Simulation summary

| compound | space group | method | J_s [T] | spin polarization at E_F [%] |
|---|---|---|---|---|
| La4YMg5 | P4/mmm, tetragonal | DFT (r2SCAN) | 0.001 | -3 |
| Sr8IrAg2 | C2/m, monoclinic | r2SCAN+rVV10 | 0.016 | -3 |